formula & system & theory & remark & ⁶⁷Zn C_Q [MHz] \\
\hline
amorphous InGaZnO₄ & Zn atom (bonded to 4 O; to 5 O without the defect; 2.16 Å from the defect) at an O vacancy (charge +2; the missing O was bonded to 1 Ga and 2 Zn; nearest metals Zn at 2.2 Å, Ga at 2.5 Å, Zn at 2.8 Å, Ga at 3.1 Å and Ga at 3.5 Å) & LAK on r²SCAN geometries & such values missed their lab check; a learned potential made the glass & 15.1 \\